First-principles data

| formula | space group | functional | result | expt. |
|---|---|---|---|---|
| strontium phosphide | I-42d | r²SCAN+rVV10 | E_form -1.3 eV per atom | Sr3P2 (phase not stated): formation enthalpy = -1.32 eV/atom (298 K) |
| LuVO₃ perovskite | - | r²SCAN+U | bulk modulus K 204 GPa | - |